{"compound": "SrTiO3 in the perovskite structure with 3 La and 3 Al substituting for Sr and Ti, respectively, per 8 f.u.", "system": "single SQS, relaxed to zero stress", "method": "HSE06 on r2SCAN+rVV10 geometries", "remark": "not checked against measurements", "E − 0.625 E(perovskite SrTiO3) − 0.375 E(perovskite LaAlO3) [meV per formula unit]": 44.5}